Calculated properties

PbRu2Sn3 in Fmm2; PET-OMat-S (machine-learned potential); volume 20.6 Å³/atom
B2MoV in Pm; BLYP; calculated band gap 0.00 eV
SrAuO2 in P4/mmm; DFT (LDA); calculated band gap 0.00 eV
Fe7Au9 in I4/mmm; DFT-PBEsol (remark: not the ground state); magnetic moment 0.16 μB/atom
C6H8B2Se4 in P-1; r²SCAN+D3(BJ); calculated smallest direct gap 2.412 eV
CuIr3Pt4 in P4/mmm; optB88-vdW (remark: doubtful: it includes the strain energy of another functional's geometry); formation energy 0.07 eV/atom
WC-type zirconium monotelluride, +1.2% uniaxial strain along [11-20]; PET-OMAD-S (machine-learned potential); energy relative to the unstrained cell 1.118 meV/atom; uniaxial stress, positive in tension 1.264 GPa
Ca2NdO6Ru in Fm-3m; PBEsol+SOC (remark: doubtful); density of states within about 0.2 eV of the Fermi level 0.752 states/eV per atom; largest spin moment on one atom 2.060 μB; largest orbital moment on one atom, in size 1.459 μB
Ca3GeO5 in P-43m, -1.5% biaxial strain in the (001) plane; DFT-PBEsol (remark: doubtful); hole mass (harmonic mean over directions) 1.874 m_e
CoFe2Pd3 in P2/m; PET-OMat-S (machine-learned potential); bulk modulus 145 GPa
ErLiNiSn in F-43m; PET-OMat-S (machine-learned potential); shear modulus (Hill average) 57.74 GPa; Young's modulus (Hill average) 141.1 GPa; elastic constant C11 150.9 GPa; elastic constant C12 51.14 GPa; elastic constant C44 63.64 GPa; Poisson's ratio (Hill average) 0.222
BaCrO6SnSr in F-43m; DFT-r2SCAN; calculated band gap 0.00 eV
V2AlC MAX phase in P63/mmc, +2.25% biaxial strain in the (10-10) plane; vdW-DF3-opt1; density of states within about 0.2 eV of the Fermi level 0.597 states/eV per atom
NbO10Ta3 in Cm; DFT-r2SCAN (remark: doubtful); electron effective mass 0.47 m_e
C4H4N8O2 in P21/c, at 6 GPa; r²SCAN+D3(BJ); calculated band gap 2.16 eV
AgAlSTe in I212121; PET-OMat-S (machine-learned potential); bulk modulus 44 GPa
CuLa2NiSi4 in Amm2; MACE-MPA-0 (machine-learned potential); shear modulus (Hill average) 58.03 GPa; Young's modulus (Hill average) 143.5 GPa; Poisson's ratio (Hill average) 0.236; longitudinal speed of sound in a polycrystal 5.402 km/s; transverse speed of sound in a polycrystal 3.176 km/s; elastic Debye temperature 396.4 K
Hg3Mg2S5 in I-4m2; MS1; electron effective mass 0.15 m_e
barium titanium selenide (BaTiSe3) in Pm-3m; MACE-MPA-0 (machine-learned potential); shear modulus (Hill average) 21.14 GPa; Young's modulus (Hill average) 55.69 GPa; elastic constant C11 78.64 GPa; elastic constant C12 36.93 GPa; elastic constant C44 21.32 GPa; Poisson's ratio (Hill average) 0.317
Ag2InGaSe4 in I-4; PET-OMAD-S (machine-learned potential); formation energy -0.30 eV/atom
Fe5GaIn2 in P4/mmm; DFT-PBEsol; magnetic moment 1.33 μB/atom
Ni4CuSn2Sb in I4/mmm; SOGGA11; volume 17.8 Å³/atom
AgMgPd2 in Fm-3m; optB88-vdW (remark: without LO-TO splitting); highest zone-center phonon 246 cm-1
C12H12Cl4CuN2 in P-1; DFT (LDA); largest spin moment on one atom 0.444 μB
Ge7Si in P-4m2, +2% uniaxial strain along [100]; DFT-r2SCAN (remark: without LO-TO splitting); highest zone-center phonon 394 cm-1
CdB2C8N8 in P-3m1; PBEsol+D3(BJ) (remark: doubtful: it includes the strain energy of another functional's geometry); formation energy 0.32 eV/atom
NaAgC2 in P42/mmc; PET-OMAD-S (machine-learned potential); volume 21.2 Å³/atom
CdCl2Mg in R-3m; vdW-DF-C09; calculated band gap 0.00 eV
MoAlOF2 in P4/mmm, on the lattice of MoInOF2; vdW-DF-cx (remark: doubtful); magnetic moment 0.00 μB/atom
AlCr2LuO6 in R3, on the lattice of ScCr2AlO6; MACE-MPA-0+D3(BJ) (machine-learned potential); bulk modulus 245 GPa
FeO6RuSr in P-31c; DFT-HSE06 (remark: doubtful); hole mass (harmonic mean over directions) 4.921 m_e
Ba2CdS3 in Pnma, +3.6% shear strain between [100] and [001]; DFT-PBEsol; calculated smallest direct gap 2.066 eV